{"compound": "(0 0 1) PtNiZn3 surface", "space_group": "#15", "system": "film thickness 8.6 Å", "method": "vdW-DF3-opt2", "calculated band gap [eV]": 0.00}
{"compound": "Fe3B2", "space_group": "P4/mbm", "system": "(101) surface, 6.3 Å film", "method": "HSE06", "calculated band gap [eV]": 0.00}
{"compound": "Ba8Pt3Pd2", "space_group": "C2/m", "method": "r2SCAN+rVV10+SOC", "calculated band gap [eV]": 0.00}
{"compound": "(0 0 1) YAgS2 surface", "space_group": "#113", "system": "film thickness 8.2 Å", "method": "r2SCAN", "calculated band gap [eV]": 2.43}
{"compound": "Al5As3Sb2", "space_group": "#44", "method": "SCAN", "calculated band gap [eV]": 0.98}
{"compound": "CdInSbSe", "system": "thin (11-20)-oriented layer, about 9 Å thick, orientation given in the ordered crystal's axes, with bismuth in place of the outermost antimony", "method": "HISS+SOC", "calculated band gap [eV]": 1.65}
{"compound": "FeIr2Ni8", "space_group": "C2/m", "system": "(110) surface, 6.8 Å film", "method": "HSE06", "calculated band gap [eV]": 0.00}
{"compound": "(1 1 0) AgBi2F8 surface", "space_group": "#12", "system": "film thickness 10.5 Å", "method": "HSE06", "calculated band gap [eV]": 0.00}